Task: estimate the DFT (r2SCAN) result for Hf$_2$Ni$_2$Ir$_4$B in I4/mmm.
Answer: optical absorption per unit volume of a small spherical particle in water between 400 and 700 nm 8.5 μm²/μm³ and optical absorption per unit volume of a small spherical particle in water between 700 and 1350 nm 3.8 μm²/μm³

Q: What does DFT (r2SCAN) give for Sc4W2Sn3C3 in C2/c?
A: The V/N is 16 Å³/atom.

Task: estimate the r²SCAN+rVV10 result for NaBaYBr$_6$ in P$\bar{3}$1c.
Answer: ab-plane effective electron mass 3.2 m_0 and conduction-band effective mass along c 5.0 m_0

Task: estimate the DFT (r2SCAN) result for Mn$_3$NiP$_4$ in Pm.
Answer: C$_{11}$ 254 GPa, C$_{12}$ 42.0 GPa, C$_{13}$ 43.0 GPa, C$_{22}$ 205 GPa, C$_{23}$ 65.6 GPa and C$_{33}$ 253 GPa

Q: What does DFT (r2SCAN) give for Ca$_3$Zn$_4$Si$_4$ in Immm?
A: The nearest-neighbour Si–Si distance is 2.38 Å, the distance between the nearest zinc and silicon atoms is 2.49 Å, the distance between the nearest calcium and zinc atoms is 3.05 Å and the distance between the nearest calcium and silicon atoms is 3.06 Å.

Q: What does r²SCAN+U give for Na2NiZr(P2O7)2 in P1?
A: The VB1–VB2 splitting in the spin channel of the VBM is 0.06 eV.

Task: estimate the r²SCAN+rVV10 result for Mg$_3$Ge$_2$O$_5$(OH)$_4$ in P31m.
Answer: ab-plane effective electron mass 0.43 m_0 and conduction-band effective mass along c 0.76 m_0

Q: What does DFT (r2SCAN) give for YPd$_2$GeSi in I4mm (remark: metallic, and in good metals electrons carry most of the heat)?
A: The K/G is 2.64, the speed of longitudinal sound waves is 5.12 km s⁻¹, the sound velocity v$_T$ (shear mode) is 2.57 km s⁻¹, the mean sound speed is 2.88 km s⁻¹, the Debye temperature is 330 K and the minimum lattice contribution to the thermal conductivity is 0.84 W/m-K.